Calculated properties

HSE06@PBE run on (10-10)-oriented hexagonal Zn2SSe surface in P63mc, No. 186, 10.3 Å film finished: calculated bandgap = 2.6 eV